formula & space group & case & functional & remark & result \\
\hline
tetragonal La2ScTiO6 & P4/mmm & - & PBE & - & ρ 5.977 g/cm3; mean nearest-neighbour distance 2.150 Å; unit-cell edge length a 5.678 Å; cell length c 4.021 Å; average Ti-site bond length (6 nearest neighbors) 1.976 Å \\
hexagonal CdIn2GeO6 & P-6m2 & - & MS2 & - & calculated band gap Eg 0.00 eV \\
orthorhombic Ti3VO6 & Cmmm & - & PBE+U & - & largest atomic spin magnetic moment 2.670 μ_B \\
rhombohedral HfZr2Ti2N5 & R-3m & under biaxial strain of -2.4% in the (0001) plane & SevenNet-l3i5 (machine-learned potential) & - & volume 10.9 Å3/atom \\
tetragonal ordered Zr0.6Hf0.4O2 & I4/mmm & at 1.5 GPa & PET-MAD-S 1.6 (machine-learned potential) & - & volume 10.8 Å3/atom \\
orthorhombic La2MnZn4Pb & Cmcm & - & PBE & - & unit-cell edge length a 4.557 Å; cell length b 16.96 Å; cell length c 9.309 Å \\
orthorhombic ordered GeS0.5Se0.5 & Pmn21 & - & rev-vdW-DF2 & - & volume 22.3 Å3/atom \\
hexagonal lithium bismuthide & P63/mmc & - & HSE06@PBE & - & calculated smallest direct gap 1.552 eV \\
rhombohedral BiSbTe3 & R3m & - & PBE+D3(BJ) & - & volume 32.5 Å3/atom \\
orthorhombic ordered NiGe0.5Si0.5 & Pmc21 & - & PBEsol & - & unit-cell edge length a 3.425 Å; cell length b 5.626 Å; cell length c 5.178 Å; ρ 7.261 g/cm3; mean nearest-neighbour distance 2.292 Å \\
SiSe2 & Ibam & -3.6% uniaxial strain along [001], other dimensions held & PBE+D3(BJ) & - & mean nearest-neighbour distance 2.288 Å; distance from selenium to the closest atom in its first coordination shell 2.288 Å; largest Se–ligand distance in the first coordination shell 2.288 Å \\
GeSi2 & C2/c & - & PBEsol & doubtful & electron band mass 0.29 m_e \\